Calculated properties

triclinic C8H5N4NaO4 (space group P-1, no. 2); r2SCAN+rVV10; hole mass (at 16° from a): 8.1 m_e; hole mass (at 8° from [101]): 39 m_e
monoclinic AgAuF4 (space group C2/c, no. 15); r2SCAN+rVV10; hole mass (along b): 1.5 m_e; hole mass (along [101]): 3.4 m_e
K2TlGaBr4 (space group P2/m); r2SCAN+rVV10; hole mass (at 5° from a): 2.8 m_e; hole mass (along b): 4.6 m_e; hole mass (at 5° from the normal to the ab plane): 8.9 m_e
rhombohedral Na4ZnP2 (space group R-3m, no. 166); r2SCAN+rVV10; hole mass (in the ab plane): 1.3 m_e; hole mass (along c): 2.1 m_e